First-principles data

compound & space group & method & enthalpy of formation [eV atom⁻¹] \\
\hline
cesium strontium iodide (CsSrI$_{3}$) & Cmcm, orthorhombic & r2SCAN meta-GGA & -1.92 \\
caesium hexafluoronickelate(IV) (Cs$_{2}$NiF$_{6}$) & Fm$\bar{3}$m, cubic & r2SCAN meta-GGA & -2.50 \\
Co$_{4}$BaGeO$_{7}$ & F$\bar{4}$3m, cubic & r2SCAN+U & -1.68 \\
MgK$_{4}$Te$_{3}$O$_{12}$ & Im$\bar{3}$m, cubic & r2SCAN meta-GGA & -1.57 \\
NpLaK$_{2}$O$_{6}$ & I4/m, tetragonal & HSE06 hybrid DFT & -2.63 \\
CdSbS2Br & C2/m & r2SCAN+rVV10 & -0.65 \\
DyNaSe$_{2}$ & R$\bar{3}$m, rhombohedral & r2SCAN+rVV10 & -2.00 \\
LiOH·2H$_{2}$O & Ama2, orthorhombic & r2SCAN+rVV10 & -1.26 \\
CrAlO$_{3}$ & R$\bar{3}$, rhombohedral & r2SCAN+U & -2.87 \\
La3MnSb2O3 & P4/nmm & r2SCAN meta-GGA & -2.53 \\
RePbO$_{3}$ & Fd$\bar{3}$m, cubic & r2SCAN meta-GGA & -1.44 \\
KClF2 & P4/mmm & r2SCAN+rVV10 & -1.82 \\